cubic Mg1 Y1 (Pm-3m), on the lattice of MgLa
functional: DFT (r2SCAN)
elastic constant C44: 35.82 GPa
longitudinal speed of sound in a polycrystal: 4.389 km/s
transverse speed of sound in a polycrystal: 2.749 km/s
elastic Debye temperature: 285.2 K
lab value: unstrained Mg1 Y1 (Pm-3m): C44 39 GPa

cubic Be1 Hg3 S4 (P-43m)
functional: DFT (r2SCAN)
elastic constant C44: 31.28 GPa
Poisson's ratio (Hill average): 0.348
longitudinal speed of sound in a polycrystal: 3.771 km/s
transverse speed of sound in a polycrystal: 1.821 km/s
elastic Debye temperature: 215.8 K